Computed values

OH/H-terminated Si(100)-(2×1) (one of each per dimer, all OH on the same side of the dimer row), reaction O-H* + HfCp(NMe2)3 → O-Hf(C5H5)(NMe2)2* + HNMe2 (HfCp(NMe2)3 = (cyclopentadienyl)tris(dimethylamido)hafnium), surface cell area 1.18 nm², p = 10 Pa / transition-state theory on rev-vdW-DF2//r2SCAN+rVV10 (remark: this method missed its lab check on sticking probabilities) / log10(k$_{rev}$/s⁻¹) at 250 °C: 8.5 / log10 of the reactive sticking probability at 250 °C: 0.0
bare copper(111), bis(ethylcyclopentadienyl)ruthenium adsorbed on a full inhibitor layer of butylsilane (bound by SiH3(nBu) → SiC4H11* + ½ H2; 6.1 per nm²), surface cell area 1.48 nm² / optB88-vdW//r2SCAN+rVV10 (remark: not checked against measurements) / molecular adsorption energy (negative if bound): -0.69 eV
dehydrated surface of amorphous SiO$_{2}$ bearing strained, exposed Si centers and 1.4 free OH groups per square nanometer, reaction O-H* + Hf(NMe2)4 → O-Hf(NMe2)3* + HNMe2 (Hf(NMe2)4 = tetrakis(dimethylamido)hafnium) at a full inhibitor layer of aniline (bound by aniline → C6H6N* + H*; 1.4 per nm²), surface cell area 1.45 nm², p = 10 Pa / transition-state theory on HSE06-D3(BJ)//r2SCAN+rVV10 (remark: not checked against measurements; from a constrained structure, not a true saddle; one patch of a glass that a learned potential made; the slab has a lower form; with estimated vibrations) / log10 of the site-normalized net reaction rate in s⁻¹ at 150 °C, with competing channels neglected: 4.1 / log10 of the site-normalized net reaction rate in s⁻¹ at 250 °C, with competing channels neglected: 4.0 / log10 of the site-normalized net reaction rate in s⁻¹ at 350 °C, with competing channels neglected: 3.3
bare W(110), reaction [C4H9S]* + Hf(NEtMe)4 → NEtMe* + [C4H9S]Hf(NEtMe)3 (Hf(NEtMe)4 = tetrakis(ethylmethylamido)hafnium) at a full inhibitor layer of butanethiol (bound by BuSH → C4H9S* + ½ H2; 6.1 per nm²), less one molecule per cell,, 1.48 nm² cell, gas at 10 Pa / transition-state theory on optB88-vdW//r2SCAN+rVV10 (remark: not checked against measurements; from a constrained structure, not a true saddle; the final products' energy is unknown; the reference layer relaxed to a lower form; with estimated vibrations) / log10 of the site-normalized net reaction rate in s⁻¹ at 150 °C, with competing channels neglected: -91.0 / log10 of the site-normalized net reaction rate in s⁻¹ at 250 °C, with competing channels neglected: -75.0 / log10 of the site-normalized net reaction rate in s⁻¹ at 350 °C, with competing channels neglected: -64.1
bare Ru(0001), reaction CCTBA → Co2(CO)5(C6H10)* + CO* (CCTBA = dicobalt hexacarbonyl tert-butylacetylene) at a full inhibitor layer of aniline (bound by aniline → C6H6N* + ½ H2; 1.9 per nm²), 1.57 nm² cell, gas at 10 Pa / transition-state theory on optB88-vdW//r2SCAN+rVV10 (remark: not checked against measurements; from a constrained structure, not a true saddle; other bonds change too; the top may be a constrained point on the way into the layer; with estimated vibrations) / log10 of the site-normalized net reaction rate in s⁻¹ at 150 °C, with competing channels neglected: 4.1 / log10 of the site-normalized net reaction rate in s⁻¹ at 250 °C, with competing channels neglected: 4.1 / log10 of the site-normalized net reaction rate in s⁻¹ at 350 °C, with competing channels neglected: 3.7
chlorinated monoclinic HfO2(-111), with 2.3 terminal Cl and 6.9 bridging Cl per nm², tetrakis(dimethylamido)hafnium adsorbed, 1.31 nm² cell / r2SCAN+rVV10 (remark: includes the strain of a crowded layer) / change in the cell's dipole moment on adsorption (positive if its positive end points outward): 0.13 e Å / ZPE correction to the adsorption energy: 0.04 eV / ΔS$_{ads}$ (harmonic, 250 °C, 1 bar): -219 J/(mol K)
OH-terminated amorphous Al$_{2}$O$_{3}$ (7.2 OH nm⁻²), H2 adsorbed on a full inhibitor layer of (dimethylamino)dimethyl(octyl)silane (bound by SiMe2(nOct)(NMe2) + H* → SiC10H23* + C2H7N; 2.7 per nm²), surface cell area 1.11 nm² / r2SCAN+rVV10 (remark: includes a surface proton's move; one patch of a glass that a learned potential made; the slab has a lower form) / d$_{min}$(H_molecule–Al_surface): 2.90 Å / net Bader charge on the adsorbed molecule: -0.01 e
model native oxide of copper, Cu$_{2}$O(100) with 5.6 bridging OH per nm², holding the surface product of O-H* + MoOF$_{4}$ → O-MoOF$_{3}$* + HF, reaction MoOF3* + H2 → MoHOF2* + HF, surface cell area 1.43 nm², p = 10 Pa / transition-state theory on r2SCAN+rVV10 (remark: not checked against measurements; the precursor's own reaction is doubtful) / activation energy for reaction out of the adsorbed state from the Arrhenius equation at 250 °C: 1.06 eV / log10 of the forward prefactor in s⁻¹ at 250 °C, with the adsorbed state as the initial state: 10.1 / log10 of the surface reaction rate constant relative to the adsorbed state, k in s⁻¹, T = 250 °C: -0.1 / log10(k$_{rev}$/s⁻¹) at 250 °C: 12.0 / activation energy from the local Arrhenius slope for gaseous product desorption at 250 °C: 0.44 eV / log₁₀ of the Arrhenius prefactor for desorption of the gaseous reaction product, in s⁻¹, at 250 °C: 15.3
amorphous MoO3 with 4.1 OH per nm² (a model of molybdenum's native oxide), carrying the product of O-H* + Ru(acac)2(CO)2 → O-Ru(acac)(CO)2* + Hacac, reaction Ru(acac)(CO)2* + H2 → RuH(CO)2* + Hacac, surface cell area 1.46 nm² / r2SCAN+rVV10 (remark: one patch of a glass that a learned potential made; the precursor's own reaction is doubtful) / ΔZPE‡ relative to the separated reactants: 0.06 eV
amorphous WO$_{3}$, OH coverage 4.1 nm⁻² (native WOx model), reaction C6H11* + H2 → C6H12 + H* at a full inhibitor layer of 3-hexyne (bound by hexyne + H* → C6H11*; 2.7 per nm²), surface cell area 1.46 nm², p = 10 Pa / transition-state theory on optB88-vdW//r2SCAN+rVV10 (remark: r2SCAN+rVV10 missed its lab check on layers' densities and losses; an approximate top, which may be no true saddle; one patch of a glass that a learned potential made; the loss may only thin the layer; with estimated vibrations) / log10 of the site-normalized net reaction rate in s⁻¹ at 150 °C, with competing channels neglected: -27.3 / log10 of the site-normalized net reaction rate in s⁻¹ at 250 °C, with competing channels neglected: -21.4 / log10 of the site-normalized net reaction rate in s⁻¹ at 350 °C, with competing channels neglected: -17.3 / log10 of the site-normalized net reaction rate in s⁻¹ at 450 °C, with competing channels neglected: -14.4
clean TiC(100), RuO4 adsorbed, surface cell area 1.21 nm², p = 10 Pa / transition-state theory on optB88-vdW//r2SCAN+rVV10 (remark: not checked against measurements; a structure isn't fully relaxed) / log₁₀ of the equilibrium fractional surface coverage of the undissociated molecule at 250 °C, reactions excluded: 0.0
clean TiN(100), reaction Ru(tmm)(CO)3 → Ru(tmm)(CO)2* + CO* (Ru(tmm)(CO)3 = tricarbonyl(trimethylenemethane)ruthenium) at a full inhibitor layer of (dimethylamino)dimethyl(octyl)silane (bound by SiMe2(nOct)(NMe2) → SiC12H28N* + ½ H2; 1.1 per nm²), surface cell area 1.78 nm², p = 10 Pa / transition-state theory on r2SCAN+rVV10 (remark: not checked against measurements; from a constrained structure, not a true saddle; other bonds change too; the product can fall back, so it assumes a further step that takes 1 s; the top may be a constrained point on the way into the layer; with estimated vibrations) / log10 of the site-normalized net reaction rate in s⁻¹ at 150 °C, with competing channels neglected: -6.9 / log10 of the site-normalized net reaction rate in s⁻¹ at 250 °C, with competing channels neglected: -7.5 / log10 of the site-normalized net reaction rate in s⁻¹ at 350 °C, with competing channels neglected: -8.4
AlN(0001), with NH2 on three in four of the top Al atoms and NH3 on the rest, carrying the product of N-H* + Ru(EtCp)(NC4H4) → N-Ru(EtCp)* + pyrrole, reaction Ru(EtCp)* + H2 → RuH* + EtCpH, 1.00 nm² cell / HSE06-D3(BJ)//r2SCAN+rVV10 (remark: not checked against measurements; a higher saddle may lie on the way; the polar slab has an unscreened field; the precursor's own reaction is doubtful) / E$_{a}$ from the adsorbed state: 1.29 eV / transition-state energy relative to the separated reactants: 1.20 eV
bare platinum(111), reaction MoCl5 → MoCl4* + Cl* at a full inhibitor layer of pyridine (bound by pyridine → C5H4N* + ½ H2; 4.2 per nm²), surface cell area 1.67 nm², p = 10 Pa / transition-state theory on r2SCAN+rVV10 (remark: not checked against measurements; a product has no bond to the surface, and might desorb; each molecule is taken to wait as the bound ion; the adsorbed precursor is ionized, so this holds only at about one per cell; the product can fall back, so it assumes a further step that takes 1 s; with estimated vibrations) / log10 of the site-normalized net reaction rate in s⁻¹ at 250 °C, with competing channels neglected: -8.3 / log10 of the site-normalized net reaction rate in s⁻¹ at 400 °C, with competing channels neglected: -6.6 / log10 of the site-normalized net reaction rate in s⁻¹ at 550 °C, with competing channels neglected: -5.6
β-Si$_{3}$N$_{4}$(0001) surface terminated with 6.0 Si-H and 6.0 NH groups per nm², tricarbonyl(trimethylenemethane)ruthenium adsorbed, surface cell area 1.50 nm², p = 10 Pa / transition-state theory on r2SCAN+rVV10 (remark: not checked against measurements) / log₁₀ of the equilibrium fractional surface coverage of the undissociated molecule at 250 °C, reactions excluded: -8.7
NiSi(010) (bare, space group Pnma, shortest axis b), reaction MoF6 → MoF5* + F*, surface cell area 1.13 nm² / rev-vdW-DF2//r2SCAN+rVV10 (remark: not checked against measurements; the slab has a lower form) / adsorbed-product state energy with respect to the isolated reactants: -2.35 eV
rutile SnO$_{2}$(110) bearing 4.7 on-top (terminal) OH and 4.7 bridging OH per square nanometre, reaction O-[C3H9Si]* + HfCl4 → O-HfCl3* + [C3H9Si]Cl at a full inhibitor layer of (dimethylamino)trimethylsilane (bound by SiMe3(NMe2) + H* → SiC3H9* + C2H7N; 2.3 per nm²), surface cell area 1.29 nm², p = 10 Pa / transition-state theory on optB88-vdW//r2SCAN+rVV10 (remark: not checked against measurements; from a constrained structure, not a true saddle; sensitive to the slab's thickness; the top may be a constrained point on the way into the layer; with estimated vibrations) / activation energy for reaction out of the adsorbed state from the Arrhenius equation at 250 °C: 1.30 eV / log10 of the surface reaction rate constant relative to the adsorbed state, k in s⁻¹, T = 250 °C: -0.9 / log10(k$_{rev}$/s⁻¹) at 250 °C: 2.6 / log10 of the reactive sticking probability at 250 °C: -14.7
OH-terminated amorphous InGaZnO$_{4}$ (6.9 OH nm⁻²), reaction Ru(dmbd)(CO)3 → Ru(dmbd)(CO)2* + CO (Ru(dmbd)(CO)3 = tricarbonyl(2,3-dimethylbutadiene)ruthenium), surface cell area 1.16 nm², p = 10 Pa / transition-state theory on rev-vdW-DF2//r2SCAN+rVV10 (remark: this method missed its lab check on sticking probabilities; one patch of a glass that a learned potential made; the slab has a lower form) / activation energy for reaction out of the adsorbed state from the Arrhenius equation at 250 °C: 1.42 eV / log10 of the surface reaction rate constant relative to the adsorbed state, k in s⁻¹, T = 250 °C: -1.0 / log10(k$_{rev}$/s⁻¹) at 250 °C: 8.1 / log10 of the reactive sticking probability at 250 °C: -13.1
bare molybdenum(110), full inhibitor layer of hexanethiol (bound by HexSH → C6H13S* + ½ H2), 1.54 nm² supercell, coverage of 5.9 molecules/nm² / rev-vdW-DF2//r2SCAN+rVV10 (remark: r2SCAN+rVV10 missed its lab check on layers' densities and losses) / mean per-molecule reaction energy (ΔE): -2.69 eV
bare cobalt(0001), reaction [C4H9O3P]H* + MoCl5 → [C4H9O3P]MoCl4* + HCl at a full inhibitor layer of butylphosphonic acid (bound by BuPO3H2 → PC4H10O3* + ½ H2; 5.4 per nm²), less one molecule per cell,, surface cell area 1.47 nm², p = 10 Pa / transition-state theory on r2SCAN+rVV10 (remark: not checked against measurements; an upper limit; each molecule is taken to wait as the bound ion; from a constrained structure, not a true saddle; the adsorbed precursor is ionized, so this holds only at about one per cell; the top may be a constrained point on the way into the layer; with estimated vibrations) / activation energy for reaction out of the adsorbed state from the Arrhenius equation at 400 °C: 1.05 eV / log10 of the forward prefactor in s⁻¹ at 400 °C, with the adsorbed state as the initial state: 12.5 / log10 of the surface reaction rate constant relative to the adsorbed state, k in s⁻¹, T = 400 °C: 4.6
bare TiSi$_{2}$ (C54) (001), reaction Hf(MeCp)2Me(OMe) → Hf(MeCp)2Me* + OMe* (Hf(MeCp)2Me(OMe) = methoxo(methyl)bis(methylcyclopentadienyl)hafnium), surface cell area 1.57 nm² / r2SCAN+rVV10 (remark: this method missed its lab check on barriers; the saddle may be that of another motion; the slab has a lower form) / transition-state energy relative to the separated reactants: -1.58 eV / highest barrier measured from an on-path minimum: 0.83 eV
OH-covered wurtzite CoO(0001) (5.7 bridging OH/nm²) as a model for the native oxide on Co, reaction SiMe2(NMe2)2 → SiMe2(NMe2)* + NMe2* (SiMe2(NMe2)2 = bis(dimethylamino)dimethylsilane), surface cell area 1.40 nm² / rev-vdW-DF2//r2SCAN+rVV10 (remark: not checked against measurements; this method nearly closes the oxide's gap) / adsorbed-product state energy with respect to the isolated reactants: -1.21 eV
unpassivated Ge(100) with a p(2×2) asymmetric-dimer structure compared to a-SiO$_{2}$ with 4.1 OH sites per square nanometer, initial uptake of Si3H8 with no inhibitor, 10 Pa precursor partial pressure / transition-state theory on r2SCAN+rVV10 (no better than guessing on published processes) (remark: this method missed its lab check on sticking probabilities; first steps on ideal surfaces, not a film's selectivity; one patch of a glass that a learned potential made; the limits are for a further step that takes 1 s or no time; the slab has a lower form; this approach missed its lab check on selectivity) / lower limit of the log10 uptake rate ratio (bare Ge/SiO$_{2}$) at 500 °C: 6.9 / lower limit of the log10 uptake rate ratio (bare Ge/SiO$_{2}$) at 600 °C: 4.8 / upper limit at 500 °C of log10(uptake rate on bare Ge / uptake rate on SiO$_{2}$): 8.1 / upper limit at 600 °C of log10(uptake rate on bare Ge / uptake rate on SiO$_{2}$): 7.2